First-principles data

A silicon-on-gallium substitution in a sheet of InGaSSe (on 1 of 9 sublattice sites) was studied in DFT-HSE06, where its calculated widest band gap in the vicinity of the Fermi level equals 1.802 eV, its total spin magnetic moment of the cell equals 1 μ_B and its largest atomic spin magnetic moment equals 0.055 μ_B.
Within DFT-r2SCAN, Pd7In3 (C2/m, #12) is found to have an a of 14.48 Å, a lattice parameter b of 4.117 Å and a unit-cell parameter c of 5.669 Å.